{"compound": "bare (110)-oriented W", "system": "band of the skeletal bend at C bonded to two C, N and two W (mixed with the skeletal bend at W bonded to N and 10 W; the 2nd highest in wavenumber of 3 such; one mode per cell) at the reacting site after the step aniline → NHPh* + H* (aniline dissociates at a bond to H), computational cell 1.1 nm² in area", "method": "rev-vdW-DF2", "remark": "such values missed their lab check in r2SCAN+rVV10; the product may have lower forms", "harmonic wavenumber [cm-1]": 443}